Computed values

We ran r2SCAN on the recoil ejection of F from the surface of initially bare Cu(111), then modified (added F: 6.1 per nm²) (kick along the outward normal to the F atom, which has 3 F-Cu bonds to the surface and is outermost, 0.66 nm² cell at 0 K) and found that its mean F–Cu anchoring bond length, pre-kick is 2.07 angstrom, its QTAIM charge of the kicked F atom prior to the kick is -0.69 e and its mean Bader charge on the bonded Cu neighbors before the kick is 0.20 e.